Calculated properties

With LDA+SOC, we obtain for the tantalum niobium vanadium carbide TaNbV2C2 in P3m1 a DOS near EF (about ±0.2 eV) of 0.517 states/eV per atom.
With r2SCAN+SOC, we obtain for AuPd2Zn in P4/mmm (remark: doubtful) a mean carrier speed at the Fermi energy of 5.796 10⁵ m/s.
With HSE, we obtain for the Sr-Pd-Pt compound Sr2PdPt in R3m an elastic tensor component C13 of 7.59 GPa, an elastic tensor component C33 of 26.59 GPa, an elastic tensor component C44 of 4.44 GPa, a Poisson's ratio (Hill) of 0.339, a polycrystalline longitudinal sound velocity of 2.536 km s⁻¹ and a polycrystalline shear wave velocity of 1.253 km s⁻¹.
With SevenNet-l3i5+D3(BJ) (machine-learned potential), we obtain for gamma-GaSe in R3m (+2% uniaxial strain along [1-100], other dimensions held) a lowest optical phonon frequency at Γ (imaginary shown as negative) of 45.90 cm⁻¹.
With GGA-PBEsol, we obtain for the Sc-Pd-Sn compound Sc2Pd3Sn2 in R3m a bulk modulus of 121 GPa.
With PET-OMat-S (machine-learned potential), we obtain for CaLa2Ru in P4/mmm an isotropic shear modulus μ (Hill approximation) of 9.26 GPa, a Hill Young's modulus EH of 25.36 GPa, an elastic tensor component C11 of 66.78 GPa, an elastic tensor component C12 of 16.58 GPa, an elastic tensor component C13 of 20.57 GPa and an elastic tensor component C33 of 44.22 GPa.
With r2SCAN+D3(BJ), we obtain for ordered Ba0.5Sr0.5Si2 in F-43m a directional harmonic mean hole mass ⟨1/mh*⟩⁻¹ of 0.272 m_e.
Calculations on B20 RuGe with HISS (remark: without LO-TO splitting) yield a top zone-centre optical mode of 316 cm⁻¹.
Calculations on the lithium titanium rhodium silicide LiTiRhSi in F-43m with GGA-PBEsol yield an isotropic shear modulus μ (Hill approximation) of 91.54 GPa, a Hill Young's modulus EH of 232.1 GPa, an elastic tensor component C11 of 237.5 GPa, an elastic tensor component C12 of 131.1 GPa and an elastic tensor component C44 of 131.7 GPa.
Calculations on ordered Zn0.5Cd0.5P2 in Pc with HISS yield a computed lowest direct bandgap of 2.768 eV.
Calculations on SrCaGe2Se4 in P2/m (-1.2% isotropic strain within the (001) plane) with r²SCAN yield a cell volume per atom of 25.3 Å^3/atom.
Calculations on Sr2AlGa3S4Se4 in Pm with GGA-PBEsol yield a cell volume per atom of 24.6 Å^3/atom.
Calculations on BaCoSO in P21/m with PBEsol+DMFT yield a largest persistent d-electron local moment in the paramagnet of 2.812 μ_B and a maximum instantaneous local moment of a d shell of 2.850 μ_B.
Calculations on GeSi2 in I41/amd (+2% uniaxial strain along [100]) with GGA-PBEsol yield an elastic strain energy of 3.715 meV/atom and a uniaxial stress (tension positive) of 2.876 GPa.
Calculations on TiZr2N in Immm with GGA-PBEsol yield a polycrystalline shear wave velocity of 3.383 km s⁻¹ and a θD^el of 442.0 K.
Calculations on ordered Hf2In0.5Al0.5 in P-6m2 with r2SCAN+SOC yield a cell volume per atom of 20.6 Å^3/atom.
With HSE, we obtain for InGaAl2P2Sb2 in P2 (+2.4% isotropic strain within the (001) plane) a computed lowest direct bandgap of 0.793 eV, an elastic strain energy of 9.034 meV/atom and a mean in-plane stress (negative in compression) of 2.279 GPa.
Calculations on 2H-silver aluminate (uniaxially strained by +1% along [0001]) with DFT-LDA yield a computed lowest direct bandgap of 2.542 eV.
With r²SCAN, we obtain for cubic Mn2RuSn in F-43m (-1% isotropic strain within the (111) plane) a length of lattice vector a of 6.281 Å, a density ρ of 8.836 g cm⁻³, an average nearest-neighbor distance of 2.708 Å, a shortest Sn nearest-neighbour distance of 2.713 Å, a maximum first-shell Sn–neighbour separation r_max of 2.740 Å and a strain component in the direction normal to (111) of 0.611 %.
With r²SCAN, we obtain for monoclinic zirconium molybdate in C2/c (uniaxially strained by +1% along [100]) a maximum first-shell Mo–neighbour separation r_max of 2.061 Å and an avg. transverse strain εT of -0.509 %.
Calculations on dolomite-type BaB2SnO6 (-0.5% isotropic strain within the (0001) plane) with GGA-PBEsol yield a total (electronic + ionic) dielectric constant of 10.9. In experiments on unstrained BaB2SnO6 (dolomite type, R-3), the static permittivity is 8.5 (ceramic, at 1 MHz).
Calculations on InAl2P2N in Imm2 with r²SCAN (remark: doubtful) yield a directional harmonic mean hole mass ⟨1/mh*⟩⁻¹ of 0.331 m_e.
Calculations on the Pd-Cu-Sn compound PdCuSn2 in Fm-3m with HSE (remark: doubtful: it includes the strain energy of another functional's geometry) yield an E_form of -0.14 eV atom⁻¹.
Calculations on Sn2F3Br in Cmcm with HSE yield a computed lowest direct bandgap of 3.667 eV.